First-principles data

nickel at the Σ9 (221)[1-10] symmetric tilt grain boundary in fcc copper (one solute per 0.77 nm² of boundary area) was studied in PBEsol (remark: the same calculation in r2SCAN missed its lab check), where its segregation energy from a substitutional site in bulk Cu (negative if bound) (most stable site) equals 0.00 eV. Al(CH3)2F adsorbed on Al-terminated RuAl(100) was studied in detailed balance with unit sticking on optB88-vdW//rev-vdW-DF2 (remark: the same calculation in rev-vdW-DF2 missed its lab check on binding energies), where its log10 of the desorption rate constant in s⁻¹ (200 °C) equals -1.2, its log10 of the desorption rate constant in s⁻¹ (300 °C) equals 2.2 and its log10 of the desorption rate constant in s⁻¹ (400 °C) equals 4.6. Li on Ga's site in β-Ga2O3 (C2/m) (tetrahedral Ga site, charge -2) was studied in HSE06, where its on-site force constant of Li (softest direction) equals 4.8 eV/Å², its on-site force constant of Li (intermediate direction) equals 5.7 eV/Å² and its on-site force constant of Li (stiffest direction) equals 7.7 eV/Å². Within RPBE//r²SCAN+rVV10, the etch reaction MgCl2(s) + NMe3(g) → MgCl2(NMe3)(g) of crystalline MgCl$_2$ (R-3m) (remark: only r2SCAN+rVV10 has a lab check's verdict) is found to have an overall reaction energy per atom removed of 0.55 eV. the reaction Mo((CH3)3CN)2(N(CH3)2)2* → Mo((CH3)3CN)(N(CH3)2)2* + (CH3)3CN* on Si-terminated tetragonal MoSi2(112) precovered with 15.7 Si per nm² (lateral cell area: 1.65 nm²) was studied in rev-vdW-DF2 (remark: this method missed its lab check on clean surfaces' barriers; the surface itself rearranges; the layer rearranges into a lower form than its reference; the search may have missed a lower arrangement of the layer; the layer is metastable; the clean surface was searched harder than the layer; only an estimate, as no saddle converged; it binds differently on the clean surface; the clean surface's value is doubtful), where its energy of the transition state less that on the clean surface, both relative to the gas equals -0.14 eV. Within CCSD(T)//ωB97M-V, the gas-phase reaction RhCl(PF3)2 + H2 → RhH(PF3)2 + HCl (remark: not checked against measurements; the saddle lies below the separated products; oxidative addition wasn't searched) is found to have an activation enthalpy at 298 K (one step, from separated reactants) of 19.2 kJ/mol. wz-AlN:Ca,Zr with 4.17% Ca and 4.17% Zr as percentages of all cation sites (0 GPa, Al$_{44}$Ca$_2$Zr$_2$N$_{48}$ quasirandom supercell, single configuration) was studied in LDA, where its static permittivity perpendicular to c (at fixed strain) equals 8.66 and its static permittivity along c (at fixed strain) equals 10.75. the aqueous half-reaction [Ru(NH3)6]³⁺ + e⁻ ⇌ [Ru(NH3)6]²⁺ was studied in ωB97M-V/SMD//B3LYP-D4 with 12 explicit outer waters (remark: the method's mean absolute error on like measurements is 0.19 V), where its standard reduction potential vs SHE equals 0.16 V. Within HSE06, a H–N defect pair (H$_{i}$–N$_{O}$) in baddeleyite-type HfO$_2$ (charge +1, spin 1/2, on the O site with 3 Hf at a mean 2.08 Å, about C1 symmetry, nucleus: N with 1 H at 1.03 Å and 3 Hf at 2.17 to 2.50 Å, part of the defect and with the most spin) (remark: this charge is never the stable one) is found to have an isotropic ¹⁴N hyperfine coupling a of 24.0 MHz, an axial ¹⁴N hyperfine coupling b (A∥ = a + 2b) of 36.6 MHz, a net spin on the atom (in its Voronoi cell) of 0.717 electrons, a net s spin on the atom (in its PAW sphere) of 0.018 electrons and a net p spin on the atom (in its PAW sphere) of 0.500 electrons. Within DD-r²SCAN, N on the Si site (NSi) in β-Si$_3$N$_4$ (μ$_{tot}$(q = 0) = 1 μB, μ$_{tot}$(q = -1) = 0 μB, q = 0 in a metastable atomic configuration) (remark: such values missed their lab check) is found to have an emission width at 0 K (electron capture at charge 0) of 0.70 eV and an emission width at 0 K (hole capture at charge -1) of 0.66 eV. Within HSE06 (partly with r²SCAN force constants) + T-matrix and Boltzmann transport, Al at the C position (AlC) in 4H-SiC (4H, C(h) site, charge state +1, 2 unpaired electrons, free-carrier scattering neglected, defect concentration 1×10²⁰ cm⁻³, directionally averaged) (remark: the same calculation in r2SCAN missed its lab check on dopants that give free carriers; the defect's scattering is probably a little low; leaves out scattering by the defect's spin or reorientation; from a small supercell, whose images affect the defect strongly) is found to have a lattice thermal conductivity at 200 K of 274 W/(m K), a lattice thermal conductivity at 400 K of 126 W/(m K) and a lattice thermal conductivity at 600 K of 87.7 W/(m K). the boron–calcium neutral-atom pair in isolation (classical trajectories on the repulsive branch of the lowest potential curve found, Ca impinging on stationary B, laboratory impact energy) was studied in scalar-relativistic r²SCAN (remark: not checked against measurements), where its nuclear stopping cross section (at 471 eV) equals 313 eV Å², its nuclear stopping cross section (at 1412 eV) equals 492 eV Å², its nuclear stopping cross section (at 4707 eV) equals 645 eV Å² and its nuclear stopping cross section (at 14122 eV) equals 732 eV Å². Mg on In's site next to a vacancy of O in bixbyite In2O3 (Ia-3) (charge +2, spin 1/2, on the In site with 6 O at a mean 2.19 Å, about C1 symmetry) was studied in PBEsol on HSE06 geometries, where its net spin on all the In atoms equals -0.01 electrons, its net spin on all the Mg atoms equals -0.01 electrons and its net spin on all the O atoms equals 1.02 electrons. A C atom (in C8H20MoN3; bonded to N and 3 C; one of 2 alike) of the adsorbed product of the step O-Mo(NtBu)2(NMe2)* + NH3 → O-Mo(NtBu)2(NH2)* + HNMe2 (earlier: Mo(NtBu)2(NMe2)2 binds at O-H and loses NMe2 as HNMe2) on α-cristobalite SiO$_2$ (101) with silanol number α$_{OH}$ = 4.9 nm⁻² (single silanols) (surface coverage 0.61 nm⁻²) was studied in PBEsol ΔSCF on r²SCAN+rVV10 geometries (remark: not checked against measurements; the product may have lower forms), where its core-level C 1s binding-energy shift (relative to C bonded to N and 3 C in gaseous Mo(NtBu)2(NMe2)2) equals 0.44 eV. The reaction Ga* + F* + Sn(acac)2(g) → Ga(acac)* + SnF(acac)(g) at the added Ga atom (originally bonded to 6 F) on GaF$_3$(01-12) carrying one additional GaF$_3$ formula unit (A = 2.01 nm² per surface cell) was studied in ωB97M-V//r²SCAN+rVV10 (remark: not checked against measurements), where its reaction energy of the ligand's uptake equals -1.13 eV. Within HSE06-D3(BJ) on r²SCAN+rVV10 geometries, a free-standing h-BN monolayer with one N vacancy and one Se atom on its surface (at the permeation transition state, relaxed defect with two inequivalent sides, one labeled upper) is found to have a net spin moment of 1 μB and a theoretical gap between the filled and empty levels at Γ (in a periodic sheet of 71 atoms) of 2.28 eV. A free-standing 0.61 nm thick (111) film of CoSi2 (Fm-3m) (6 atomic layers, both faces Si-terminated and cut 0.77 Å above the next Co layer, with 8.2 H atoms/nm² adsorbed in an ordered layer on the top face, 300 K, current along [10-1]) was studied in RPBE on rescaled r²SCAN geometries (remark: not checked against measurements), where its ballistic conductance per width (Fermi level shifted by -0.2 eV) equals 6.01 G₀/nm, its ballistic conductance per width (Fermi level shifted by -0.1 eV) equals 5.23 G₀/nm, its ballistic conductance per width (Fermi level shifted by +0.1 eV) equals 4.04 G₀/nm and its ballistic conductance per width (Fermi level shifted by +0.2 eV) equals 3.97 G₀/nm. Within PBE0-D3(BJ)//ωB97X-D3(BJ), the gas-phase ion-pair formation e⁻ + HfEt(NMe2)2 → Hf(NMe2)2⁺ + C2H5⁻ + e⁻ (remark: not checked against measurements) is found to have a thermochemical threshold energy at 0 K of 8.79 eV. wz-GaN:Be,Sn with 25% Be and 25% Sn as percentages of all cation sites (zero stress, one Ga$_{24}$Be$_{12}$Sn$_{12}$N$_{48}$ special quasirandom structure (SQS), single-domain) was studied in r2SCAN (remark: the same calculation in r2SCAN+rVV10 missed its lab check), where its piezoelectric constant d33 equals 4.3 pm/V, its piezoelectric constant d31 equals -2.0 pm/V, its piezoelectric constant d15 equals -2.3 pm/V and its piezoelectric constant d33,f of a clamped film (along c) equals 3.13 pm/V. Within transition-state theory on optB88-vdW//r²SCAN+rVV10, tetrakis(dimethylamido)hafnium adsorbed on a full inhibitor layer of (dimethylamino)trimethylsilane (bound by SiMe3(NMe2) → SiC5H14N* + ½ H2; 1.9 per nm²) on bare Ru(0001) surface (10 Pa gas pressure, 1.57 nm² cell) (remark: not checked against measurements; with estimated vibrations) is found to have a log10 of the equilibrium fractional coverage by the intact molecule, ignoring reactions (250 °C) of -7.9. a free-standing (111) slab of polar orthorhombic (Pca21) Hf$_{0.5}$Zr$_{0.5}$O$_2$ with 3 cation layers (polar axis along c, alternating Hf and Zr planes, 1 OH⁻ adsorbed on the positive surface and 1 H⁺ on the negative surface per 45 Å² cell) was studied in LDA on r²SCAN+rVV10 geometries (remark: not checked against measurements; sensitive to the arrangement of H), where its vacuum level at the polarization's positive face minus that at its negative face equals 0.40 eV. Within HSE06 (partly with r²SCAN force constants) + T-matrix and Boltzmann transport, Ru at the B position (RuB) in zinc-blende BN (q = +1, defect density 1×10²⁰ cm⁻³, without phonon-carrier scattering) (remark: the same calculation in r2SCAN missed its lab check on dopants that give free carriers; the defect's scattering is probably a little low; from a small supercell, whose images affect the defect strongly) is found to have a lattice thermal conductivity at 200 K of 453 W/(m K), a lattice thermal conductivity at 400 K of 337 W/(m K) and a lattice thermal conductivity at 600 K of 289 W/(m K). the (31-41) twin boundary in AlB2-type TiB2 was studied in r2SCAN (remark: not checked against measurements), where its grain boundary energy equals 3.617 J/m² and its excess volume per area equals 0.22 Å. Within scalar-relativistic LDA, an isolated pair of neutral Sc and Zr atoms (lowest electronic state found, head-on collision, by centre-of-mass energy) (remark: not checked against measurements) is found to have a distance of closest approach (at 1 eV) of 1.685 Å, a distance of closest approach (at 3 eV) of 1.621 Å, a distance of closest approach (at 10 eV) of 1.485 Å, a distance of closest approach (at 30 eV) of 1.293 Å, a distance of closest approach (at 100 eV) of 1.038 Å and a distance of closest approach (at 300 eV) of 0.807 Å. gaseous GaMe2(Me-amd) (Me-amd: N,N'-dimethylacetamidinato) was studied in PBE0-D3(BJ), where its dipole moment equals 2.84 D, its HOMO energy equals -5.93 eV, its theoretical HOMO-LUMO gap equals 5.58 eV, its zero-point energy equals 532.0 kJ/mol, its standard entropy at 298 K equals 499 J/(mol K) and its harmonic wavenumber of the strongest infrared band equals 1614 cm-1. A surface O atom (bonded to 3 Ti, and to Al of the adsorbate; level with the adsorbate-free surface's top heavy atom) beside reacted AlMe2(OiPr) (turned into C5H14AlO (with H from the slab, on O)) on TiN(111), with a full layer of O in the places of the next N, and H on one O in three (coverage 1.08 per nm²) was studied in RPBE ΔSCF on r²SCAN+rVV10 geometries (remark: its lab check passed, but had no case like this; an idealized termination; other products may be lower), where its core-level O 1s binding energy (from the Fermi level, calibrated to one measured line) equals 531.05 eV. Within r²SCAN+rVV10, HBr adsorbed on bare rutile-phase TiO$_2$(110) (coverage 0.87 per nm², reacted: split into Br (on Ti) and H (on O), 1 Br-H bond opened) is found to have a net Bader charge on the adsorbate's original atoms of 0.08 e and a vacuum level shift on adsorption of 0.13 eV. Within HSE06 on r²SCAN+rVV10 geometries, La-doped layered hexagonal GaN (16.7% of cation sites, layers held flat) (0 GPa, Ga$_{40}$La$_8$N$_{48}$ quasirandom supercell, single configuration) (remark: this method missed its lab check) is found to have a theoretical band gap (counting any defect levels) of 2.31 eV. an N vacancy near the Si$_3$N$_4$/polar-Al$_{0.25}$Ga$_{0.75}$N interfaces (5.3 Å into amorphous Si$_3$N$_4$ from interface 2 (N face, (000-1), of Al$_{0.25}$Ga$_{0.75}$N), site bonded to 3 Si) was studied in HISS (remark: one site in one model; shallow levels aren't counted; includes a wider rearrangement of the stack), where its stable charge with the Fermi level at the VBM of Al0.25Ga0.75N equals 3 e and its stable charge with the Fermi level at the CBM of Al0.25Ga0.75N equals -1 e. a wurtzite GaN(0001) film sandwiched between two Ag(111) electrodes under short-circuit boundary conditions (ferroelectric: 8 cation layers, single domain, electrodes: FCC Ag strained to the ferroelectric, interfaces: abrupt) was studied in RPBE on r²SCAN+rVV10 geometries (remark: not checked against measurements), where its out-of-plane electric field in the film (negative if it opposes the polarization) equals -4.5 MV/cm. The reaction O-H* + SiMe3(NMe2) → O-SiMe3* + HNMe2 (first ligand exchange) on hydroxylated wurtzite ZnO(10-10), with 3.0 terminal OH, 3.0 bridging OH and 3.0 H2O per nm² (lateral cell area of 1.34 nm²) was studied in r²SCAN+rVV10, where its length of the new Si-O bond in the product equals 1.67 Å. Sc-doped layered hexagonal GaN (29.2% of cation sites, layers held flat) (0 GPa, Ga$_{34}$Sc$_{14}$N$_{48}$ quasirandom supercell, single configuration) was studied in HSE06 on r²SCAN+rVV10 geometries (remark: not checked against measurements), where its energy relative to the wurtzite phase equals 243.9 meV per formula unit.